Formula & Symmetry & Theory & Calculated band gap with spin-orbit coupling [eV] \\
\hline
Hg3Te2S & Cmc2_1 & r²SCAN+rVV10 & 0.00 \\
Sb8Se3 & R-3m & r²SCAN+rVV10 & 0.00 \\